an independent-particle absorption spectrum (r²SCAN+rVV10, shifted to HSE06's gap) predicts that tetragonal Ca₂ZnN₂ (space group I4/mmm, no. 139) has a birefringence (λ = 589 nm) of 0.699, a refractive index at a wavelength of 589 nm of 2.61 and a calculated offset of the absorption edge above E_g of 0.98 eV.
r2SCAN gives triclinic Cs₃As₇ (space group P1, no. 1) an E_form of -0.47 eV atom⁻¹.